Compound & Space group & System & Theory & Remark & Result \\
\hline
NbSi6Ta2 & C222, #21 & +2.4% strain applied along the [010] axis & DFT-PBEsol & - & N(E) within ~0.2 eV of EF 0.342 states/eV per atom; E_strained − E_unstrained 8.447 meV atom⁻¹; uniaxial stress σ (positive in tension) 7.748 GPa \\
GeSi7C8 & P3m1 & +2% uniaxial strain along [0001], other dimensions held & PBE0@PBE & - & calculated smallest direct gap 4.998 eV \\
Al2BiLaO6 & P4/nbm, #125 & - & DFT-PBE & doubtful: it includes the strain energy of another functional's geometry & formation enthalpy -2.56 eV per atom \\
tetradymite-type Sb2SeTe2 & - & biaxially strained by -1% in the (0001) plane & PBE+D3(BJ) & - & lowest zone-center optical phonon frequency (negative if imaginary) 49.47 cm⁻¹ \\
FeMo2O18V6 & C2, #5 & - & PBE+U & - & magnetization M 0.44 μ_B/atom \\
CdMgTe4Zn2 & Cm, #8 & (001) biaxial strain, ε∥ = +1.5%, ε⊥ = 0 & DFT-PBEsol & - & E_strained − E_unstrained 3.788 meV atom⁻¹; average in-plane stress (tensile positive) 1.392 GPa \\
Al2AsP & P-4m2, #115 & - & revPBE+D3 & - & calculated smallest direct gap 1.552 eV \\
MnOsWZr & I-4m2, #119 & - & DFT (LDA) & doubtful: it includes the strain energy of another functional's geometry & formation enthalpy 0.01 eV per atom \\